Simulation summary

When PdCoO₂ delafossite (biaxially strained by +2.4% in the (0001) plane, cell otherwise fixed) is calculated with PET-MAD-S 1.6 (machine-learned potential), the strain energy per atom is 17.22 meV per atom and the mean in-plane normal stress in the tension-positive convention is 10.63 GPa.
When α-PbO (-0.8% strain applied along the [100] axis) is calculated with r²SCAN+rVV10, the strain energy per atom is 0.006 meV per atom and the σ (uniaxial, tension positive) is -0.004 GPa.
We ran MACE-MPA-0 (machine-learned potential) on LiSb₃O₄Cl₂ in Amm2 (+3% (100) biaxial strain) and found that its strain energy per atom is 9.446 meV per atom and its mean in-plane normal stress in the tension-positive convention is 2.824 GPa.
When cubic antiperovskite Ca3GeO in Pm-3m (+1.5% uniaxial strain along [001]) is calculated with r²SCAN, the strain energy per atom is 1.870 meV per atom and the σ (uniaxial, tension positive) is 1.883 GPa.
We ran r²SCAN on ordered Sc₀.₂₅Ga₀.₂₅Al₀.₅N in Pmm2 (biaxially strained by +2% in the (001) plane, cell otherwise fixed) and found that its strain energy per atom is 11.35 meV per atom and its mean in-plane normal stress in the tension-positive convention is 7.528 GPa.
When MgBeGe₂P₄ in I-4 (-3.6% (001) biaxial strain) is calculated with GGA-PBEsol, the strain energy per atom is 20.10 meV per atom and the mean in-plane normal stress in the tension-positive convention is -4.795 GPa.
When NaIn₂I₃ in Immm (-3% (010) biaxial strain) is calculated with LDA, the strain energy per atom is 13.08 meV per atom and the mean in-plane normal stress in the tension-positive convention is -2.158 GPa.
We ran Stillinger-Weber (force field) on Hg3Zn5S5Se3 in P3m1 (+2.4% biaxial strain in the (0001) plane) and found that its strain energy per atom is 9.632 meV per atom and its mean in-plane normal stress in the tension-positive convention is 2.843 GPa.